{"compound": "YSc4N5", "space_group": "Immm", "system": "(010) surface, 4.6 Å film", "method": "DFT (PBE)", "mean distance to the nearest neighbour [Å]": 2.155, "distance between the film's outermost nuclei [Å]": 2.741, "shortest distance between two atoms [Å]": 2.115}
{"compound": "CuAsN2", "space_group": "I-42d", "system": "(110) surface, 4.8 Å film", "method": "DFT-LDA", "mean distance to the nearest neighbour [Å]": 1.830, "distance between the film's outermost nuclei [Å]": 3.565, "shortest distance between two atoms [Å]": 1.812}